r2SCAN+rVV10 predicts that α-SnO (#129) has an energy of exfoliation of 30.5 meV/Å^2. vdW-DF-cx predicts that monoclinic Ge5 I2 Te4 (#8) has an energy of exfoliation of 16.1 meV/Å^2. r2SCAN+rVV10 gives Zr2Te4O11Cl2 (P-1) an energy of exfoliation of 33.5 meV/Å^2. r2SCAN+rVV10 gives orthorhombic Al1 Br1 Te1 (#29) (orbitals: Al Br Te) an energy of exfoliation of 11.7 meV/Å^2, a proportion of aluminum s states at the top of the valence band of a free-standing single layer of 0.0 %, a proportion of aluminum p states at the top of the valence band of a free-standing single layer of 3 %, a proportion of bromine s states at the top of the valence band of a free-standing single layer of 0.0 %, a proportion of bromine p states at the top of the valence band of a free-standing single layer of 32 % and a proportion of tellurium s states at the top of the valence band of a free-standing single layer of 1 %. r2SCAN+rVV10 gives rhombohedral Pb1 S4 Sb2 (#166) an energy of exfoliation of 17.6 meV/Å^2. r2SCAN+rVV10 gives trigonal C6 N6 Pb2 Ru1 (#147) an energy of exfoliation of 45.8 meV/Å^2. r2SCAN+rVV10 predicts that orthorhombic I1 O2 Ta1 (#63) has an energy of exfoliation of 17.0 meV/Å^2. r2SCAN+rVV10 predicts that monoclinic Cd1 I2 S3 Sb2 (#12) has an energy of exfoliation of 18.4 meV/Å^2. r2SCAN+rVV10 predicts that trigonal Br1 Si1 Y1 (#164) has an energy of exfoliation of 13.8 meV/Å^2. r2SCAN+rVV10 predicts that Cd2TeI2 (I-4m2) has an energy of exfoliation of 12.1 meV/Å^2. r2SCAN+rVV10 predicts that monoclinic Bi1 Br3 (#12) has an energy of exfoliation of 10.7 meV/Å^2. r2SCAN+D4 gives monoclinic Bi1 F1 O3 Te1 (#4) an energy of exfoliation of 39.9 meV/Å^2. r2SCAN+rVV10 gives tetragonal Ge1 Te1 Zr1 (#129) an energy of exfoliation of 28.8 meV/Å^2. r2SCAN+rVV10 gives trigonal I2 La2 P1 (#164) an energy of exfoliation of 13.3 meV/Å^2. r2SCAN+rVV10 predicts that trigonal S1 Sn1 Tl1 (#164) has an energy of exfoliation of 26.0 meV/Å^2. r2SCAN+rVV10 gives orthorhombic Br1 O1 Tl1 (#59) an energy of exfoliation of 14.2 meV/Å^2. r2SCAN+rVV10 gives monoclinic Bi1 I4 K1 O12 (#9) an energy of exfoliation of 56.2 meV/Å^2. rev-vdW-DF2 gives TlF-I (P4/nmm) an energy of exfoliation of 13.8 meV/Å^2. r2SCAN+rVV10 gives rhombohedral Br1 In1 Se1 (#160) an energy of exfoliation of 13.4 meV/Å^2. r2SCAN+rVV10 predicts that orthorhombic As1 Br1 Th1 (#59) has an energy of exfoliation of 15.4 meV/Å^2. r2SCAN+rVV10 predicts that rhombohedral P2 Se6 Zn2 (#148) has an energy of exfoliation of 16.9 meV/Å^2. r2SCAN+D4 gives orthorhombic Cl1 Se1 Y1 (#59) an energy of exfoliation of 10.5 meV/Å^2. r2SCAN+rVV10 predicts that rhombohedral Ge1 In1 Te3 (#148) has an energy of exfoliation of 16.9 meV/Å^2. r2SCAN+D4 gives monoclinic Bi1 H1 Li2 O3 (#11) an energy of exfoliation of 22.2 meV/Å^2.